| Compound | Symmetry | System | Method | Remark | Result |
|---|---|---|---|---|---|
| tantalum | No. 229 | interstitial phosphorus ($\mathrm{P_{i}}$) diffusion, p(PH$_3$) = p(H$_2$) = 1 bar, assuming a dilute solution and no compound formation | PBEsol + harmonic transition-state theory on rescaled r²SCAN geometries and vibrations | not checked against measurements | base-10 logarithm of the permeability in atoms per meter per second at 100 °C 5.5; base-10 logarithm of the permeability in atoms per meter per second at 400 °C 13.5 |
| Ta2AlC | P63/mmc | B migration by the interstitial mechanism, at rest B takes a site of C and pushes that atom out, in the fastest direction, within the (001) plane, under 1 bar each of B2H6 and H2, as if the solution stayed dilute and no compound formed | r²SCAN+rVV10 + harmonic transition-state theory on rescaled r²SCAN geometries and vibrations | not checked against measurements; the lowest interstitial has a host atom off its site, which may take a high barrier to reach; in the undisturbed crystal it would dissolve less, bind to vacancies more strongly and perhaps move faster; reaching this path from the most stable site may cost more | base-10 logarithm of the permeability in atoms per meter per second at 100 °C -1.5 |
| ruthenium dioxide | No. 136 | interstitial argon ($\mathrm{Ar_{i}}$) diffusion, in a 1 bar argon atmosphere, along [001] where transport is fastest, solute assumed to remain dilute and form no compounds | RPBE + harmonic transition-state theory on rescaled r²SCAN geometries and vibrations | not checked against measurements; run without spin, though r2SCAN would give the crystal moments; the small cell strains the interstitial, raising its energy; reaching this path from the most stable site may cost more | base-10 logarithm of the permeability in atoms per meter per second at 100 °C -114.0; base-10 logarithm of the permeability in atoms per meter per second at 400 °C -56.8; base-10 logarithm of the permeability in atoms per meter per second at 800 °C -30.3 |
| zirconium disilicide | No. 63 | interstitial chlorine ($\mathrm{Cl_{i}}$) diffusion, kick-out configuration with Cl in place of Si at the energy minimum, transport along the fastest axis [100], 1 bar Cl$_2$ atmosphere, hypothetical dilute solution with no compound forming | r²SCAN + harmonic transition-state theory | not checked against measurements; one saddle of the network is mostly a move of host atoms, with an assumed prefactor; reaching this path from the most stable site may cost more | base-10 logarithm of the permeability in atoms per meter per second at 100 °C -50.0; base-10 logarithm of the permeability in atoms per meter per second at 400 °C -19.9; base-10 logarithm of the permeability in atoms per meter per second at 800 °C -5.9 |
| CoTi | Pm-3m | C migration by the interstitial mechanism, under 1 bar each of CH4 and H2, as if the solution stayed dilute and no compound formed | r²SCAN+rVV10 + harmonic transition-state theory on rescaled r²SCAN geometries and vibrations | not checked against measurements; run without spin, though r2SCAN and PBEsol would make the crystal ferromagnetic; the whole cell distorts at a saddle, so it may depend much on the cell's size; reaching this path from the most stable site may cost more; beyond the dilute limit, so only a formal value | base-10 logarithm of the permeability in atoms per meter per second at 100 °C 16.5; base-10 logarithm of the permeability in atoms per meter per second at 400 °C 22.0; base-10 logarithm of the permeability in atoms per meter per second at 800 °C 24.8 |
| titanium aluminide | No. 123 | interstitial argon ($\mathrm{Ar_{i}}$) diffusion, highest value over in-plane directions of (001), 1 bar of Ar, hypothetical dilute solution without any compound forming | r²SCAN+rVV10 + harmonic transition-state theory on rescaled r²SCAN geometries and vibrations | not checked against measurements; run without spin, though r2SCAN would give the crystal moments; reaching this path from the most stable site may cost more | base-10 logarithm of the permeability in atoms per meter per second at 100 °C -114.1; base-10 logarithm of the permeability in atoms per meter per second at 400 °C -56.3; base-10 logarithm of the permeability in atoms per meter per second at 800 °C -29.4 |
| molybdenum phosphide | No. 187 | interstitial nitrogen ($\mathrm{N_{i}}$) diffusion, fastest diffusion direction, in the (001) plane, p(NH$_3$) = p(H$_2$) = 1 bar, assuming a dilute solution and no compound formation | PBEsol + harmonic transition-state theory on rescaled r²SCAN geometries and vibrations | not checked against measurements | base-10 logarithm of the permeability in atoms per meter per second at 100 °C -50.2; base-10 logarithm of the permeability in atoms per meter per second at 400 °C -17.2; base-10 logarithm of the permeability in atoms per meter per second at 800 °C -1.7 |